unsupported (0001) nanosheet of 7 cation layers taken from the wurtzite polymorph of AlN (P6_3mc), 2×2 supercell, 3 × (OH⁻ on the +P face, H⁺ on the −P face), 1 Ga_Al per 33 Å² cell in the outermost +P cation layer by one-shot HSE06 on r2SCAN+rVV10 orbitals and geometries (remark: the same calculation in r2SCAN+rVV10 missed its lab check) → segregation energy of Ga from the film's middle, negative if favorable 0.052 eV per Ga